First-principles data

formula  symmetry  experiment  theory  result
RhFeCu$_{2}$O$_{4}$  P2/m, #10  -  r²SCAN+U  volumetric mass density 6.31 g cm⁻³; E$_{compound}$ − E$_{competing}$ phases 1 meV per atom
epsilon-NbN  P63/mmc  NbN (NaCl type, Fm-3m): cohesive energy = 7.49 eV per atom; NbN (cubic, Fm-3m): density = 8.47 g/cm³ (298 K)  r2SCAN  volumetric mass density 8.29 g cm⁻³; E$_{compound}$ − E$_{competing}$ phases 181 meV per atom; atomization energy per atom 6.75 eV atom⁻¹; total DOS at the Fermi energy 0.44 per eV per atom
Co$_{8}$K$_{5}$S$_{10}$  P1, #1  -  r2SCAN  volumetric mass density 3.39 g cm⁻³; E$_{compound}$ − E$_{competing}$ phases 17 meV per atom; atomization energy per atom 3.92 eV atom⁻¹
GeSi$_{8}$As$_{7}$  P2/m, #10  -  r2SCAN  volumetric mass density 3.31 g cm⁻³; E$_{compound}$ − E$_{competing}$ phases 24 meV per atom; atomization energy per atom 3.92 eV atom⁻¹
Mo$_{3}$TiRb$_{2}$O$_{12}$  C2, #5  -  r2SCAN  volumetric mass density 3.60 g cm⁻³; E$_{compound}$ − E$_{competing}$ phases 25 meV per atom; atomization energy per atom 5.55 eV atom⁻¹
Rh$_{3}$Ca$_{2}$Ba$_{5}$  Cmc2$_{1}$, #36  -  r2SCAN  volumetric mass density 5.15 g cm⁻³; E$_{compound}$ − E$_{competing}$ phases 65 meV per atom; atomization energy per atom 3.27 eV atom⁻¹; total DOS at the Fermi energy 0.61 per eV per atom
La$_{3}$CaC$_{6}$  C2, #5  -  r2SCAN  volumetric mass density 5.19 g cm⁻³; atomization energy per atom 6.20 eV atom⁻¹; total DOS at the Fermi energy 0.375 per eV per atom
Si$_{17}$C$_{18}$  R3, #146  -  r2SCAN  volumetric mass density 3.23 g cm⁻³; E$_{compound}$ − E$_{competing}$ phases 46 meV per atom; atomization energy per atom 6.43 eV atom⁻¹
CdNa$_{2}$F$_{4}$  Fd$\bar{3}$m, #227  -  r2SCAN  volumetric mass density 3.83 g cm⁻³; E$_{compound}$ − E$_{competing}$ phases 70 meV per atom; atomization energy per atom 3.65 eV atom⁻¹
HgAsP  I2$_{1}$2$_{1}$2$_{1}$, #24  -  r2SCAN  volumetric mass density 7.01 g cm⁻³; E$_{compound}$ − E$_{competing}$ phases 48 meV per atom; atomization energy per atom 2.19 eV atom⁻¹; total DOS at the Fermi energy 0.09 per eV per atom
Na$_{3}$P  Pmmn, #59  Na3P (Na3As type, P63/mmc): density = 1.75 g/cm³ (X-ray density)  r2SCAN  volumetric mass density 1.96 g cm⁻³; E$_{compound}$ − E$_{competing}$ phases 49 meV per atom
IrOs$_{3}$LaSb$_{12}$  R$\bar{3}$, #148  -  r2SCAN  volumetric mass density 9.57 g cm⁻³; E$_{compound}$ − E$_{competing}$ phases -18 meV per atom; atomization energy per atom 4.23 eV atom⁻¹